DFT results

MEAM (force field) gives L12 TiCo3 in Pm-3m (-3% biaxial strain in the (110) plane, other dimensions held) a strain energy E_s of 31.86 meV atom⁻¹ and an average in-plane normal stress (+ tensile, − compressive) of -15.59 GPa.

PET-MAD-S 1.6 (machine-learned potential) gives a two-dimensional structure of GeSb2S4 (under an in-plane biaxial strain of -1%) a strain energy E_s of 1.070 meV atom⁻¹ and an avg. in-plane σ_2D (tension > 0) of -0.979 N/m.

rev-vdW-DF2 predicts that trigonal WMoSeTe3 in P3m1 (ε_biax = -1.5% in the (0001) plane) has a strain energy E_s of 5.973 meV atom⁻¹ and an average in-plane normal stress (+ tensile, − compressive) of -2.644 GPa.

PET-MAD-S 1.6 (machine-learned potential) predicts that ZrTiSi4 in Amm2 (+1% biaxial strain in the (001) plane, other dimensions held) has a strain energy E_s of 3.197 meV atom⁻¹ and an average in-plane normal stress (+ tensile, − compressive) of 3.252 GPa.

PBE predicts that InP (+1% (001) biaxial strain, out-of-plane dimension fixed) has a strain energy E_s of 2.125 meV atom⁻¹ and an average in-plane normal stress (+ tensile, − compressive) of 1.265 GPa.

PET-MAD-S 1.6 (machine-learned potential) gives tetragonal MgZrRuIn in P4mm (+1.5% uniaxial deformation along [110]) a strain energy E_s of 1.383 meV atom⁻¹ and a uniaxial normal stress (compression negative) of 1.660 GPa.

PBE+U gives cubic perovskite BaTiO3 (ε_biax = -1.2% in the (111) plane) a strain energy E_s of 4.640 meV atom⁻¹ and an average in-plane normal stress (+ tensile, − compressive) of -4.492 GPa.

PET-OMat-S (machine-learned potential) predicts that hexagonal WMoC2 in P6_3/mmc (ε_biax = +1.5% in the (0001) plane) has a strain energy E_s of 10.11 meV atom⁻¹ and an average in-plane normal stress (+ tensile, − compressive) of 9.936 GPa.

SevenNet-0 (machine-learned potential) gives tetragonal HfTiN2 in P4/mmm (+4.5% [110]/[001] shear strain) a strain energy E_s of 5.425 meV atom⁻¹ and a shear stress of 3.637 GPa.

PBE predicts that orthorhombic CdHg2Zn2Te5 in Imm2 (+2.25% uniaxial deformation along [100]) has a strain energy E_s of 2.186 meV atom⁻¹ and a uniaxial normal stress (compression negative) of 0.935 GPa.

PET-OMat-S+D3(BJ) (machine-learned potential) gives rhombohedral BiSbSeTe2 in R3m (ε_biax = +3.6% in the (0001) plane) a strain energy E_s of 16.56 meV atom⁻¹ and an average in-plane normal stress (+ tensile, − compressive) of 2.149 GPa.

PET-OMat-S (machine-learned potential) predicts that calcite-type VBO3 in R-3c (+2.4% biaxial strain in the (0001) plane, other dimensions held) has a strain energy E_s of 16.57 meV atom⁻¹ and an average in-plane normal stress (+ tensile, − compressive) of 11.20 GPa.

CHGNet 0.3.0 (machine-learned potential) gives LiMg6GaO8 in P4/mmm (+1% uniaxial strain along [110]) a strain energy E_s of 0.539 meV atom⁻¹ and a uniaxial normal stress (compression negative) of 1.803 GPa.

revPBE gives Pb2ZrGeO6 in Amm2 (-3.6% biaxial strain in the (100) plane, other dimensions held) a strain energy E_s of 19.75 meV atom⁻¹ and an average in-plane normal stress (+ tensile, − compressive) of -6.857 GPa.

MEAM (force field) predicts that tetragonal MnFe2Ni in P4/mmm (under uniaxial strain of +2% in the [001] direction, other dimensions fixed) has a strain energy E_s of 2.783 meV atom⁻¹ and a uniaxial normal stress (compression negative) of 3.727 GPa.

MACE-MPA-0 (machine-learned potential) gives hexagonal Ti4CrAlN2 in P-6m2 (-0.5% uniaxial deformation along [0001]) a strain energy E_s of 0.250 meV atom⁻¹ and a uniaxial normal stress (compression negative) of -1.252 GPa.

MACE-MPA-0 (machine-learned potential) predicts that orthorhombic HfNb3O8 in Immm (ε_biax = +3.6% in the (010) plane) has a strain energy E_s of 40.78 meV atom⁻¹ and an average in-plane normal stress (+ tensile, − compressive) of 14.00 GPa.

PET-OMat-S (machine-learned potential) gives tetragonal Mg4STe3 in P-4m2 (ε_biax = +1.5% in the (001) plane) a strain energy E_s of 1.613 meV atom⁻¹ and an average in-plane normal stress (+ tensile, − compressive) of 0.550 GPa.

PBEsol predicts that tetragonal In5As3Sb2 in I-4m2 (-2.4% (001) biaxial strain, out-of-plane dimension fixed) has a strain energy E_s of 13.03 meV atom⁻¹ and an average in-plane normal stress (+ tensile, − compressive) of -2.974 GPa.

r²SCAN predicts that trigonal MgCdZn2O4 in P3m1 (+2.25% (0001) biaxial strain, out-of-plane dimension fixed) has a strain energy E_s of 10.43 meV atom⁻¹ and an average in-plane normal stress (+ tensile, − compressive) of 5.658 GPa.

PET-OMat-S (machine-learned potential) gives rock-salt ScN (ε_biax = +1.5% in the (001) plane) a strain energy E_s of 6.418 meV atom⁻¹ and an average in-plane normal stress (+ tensile, − compressive) of 5.738 GPa.

PBEsol gives cubic SiTi in Fm-3m (ε_biax = -1% in the (001) plane) (remark: doubtful: it includes the strain energy of another functional's geometry) a strain energy E_s of -3.813 meV atom⁻¹.

MACE-MPA-0+D3(BJ) (machine-learned potential) gives Td-TaIrTe4 (+2% (001) biaxial strain, out-of-plane dimension fixed) a strain energy E_s of 10.28 meV atom⁻¹ and an average in-plane normal stress (+ tensile, − compressive) of 3.062 GPa.

WC gives tetragonal Sr2ScNbO6 in I4/m (under uniaxial strain of +3% in the [100] direction, other dimensions fixed) a strain energy E_s of 9.057 meV atom⁻¹ and a uniaxial normal stress (compression negative) of 7.255 GPa.

PBE predicts that orthorhombic HfGeO4 in Cmmm (+3% (001) biaxial strain, out-of-plane dimension fixed) has a strain energy E_s of 24.91 meV atom⁻¹ and an average in-plane normal stress (+ tensile, − compressive) of 10.53 GPa.

r²SCAN gives rhombohedral FeIr3Sn4 in R3 (ε_biax = +2.4% in the (0001) plane) (remark: not the ground state; doubtful: it includes the strain energy of another functional's geometry) a strain energy E_s of -1.251 meV atom⁻¹.

MACE-MPA-0 (machine-learned potential) gives TiO2-II in Pbcn (-0.5% uniaxial strain along [001]) a strain energy E_s of 0.194 meV atom⁻¹ and a uniaxial normal stress (compression negative) of -1.189 GPa.

PBE gives monoclinic Sc2In2AlGaN6 in Pm (+1% (010) biaxial strain, out-of-plane dimension fixed) a strain energy E_s of 2.956 meV atom⁻¹ and an average in-plane normal stress (+ tensile, − compressive) of 4.365 GPa.

PBEsol gives orthorhombic In2GaAlAs4 in Pmm2 (ε_biax = -1.6% in the (100) plane) a strain energy E_s of 5.424 meV atom⁻¹ and an average in-plane normal stress (+ tensile, − compressive) of -2.055 GPa.

MACE-MPA-0 (machine-learned potential) gives tetragonal Mn2ReCSn in P4/mmm (ε_biax = +0.5% in the (001) plane) a strain energy E_s of 0.481 meV atom⁻¹ and an average in-plane normal stress (+ tensile, − compressive) of 1.181 GPa.

PET-OMat-S (machine-learned potential) predicts that pyrochlore-type La2Zr2O7 (-1% uniaxial deformation along [111]) has a strain energy E_s of 1.002 meV atom⁻¹ and a uniaxial normal stress (compression negative) of -2.206 GPa.

MACE-MPA-0 (machine-learned potential) predicts that monoclinic SnGe3Si2N8 in Pm (+0.8% uniaxial deformation along [100]) has a strain energy E_s of 0.357 meV atom⁻¹ and a uniaxial normal stress (compression negative) of 1.125 GPa.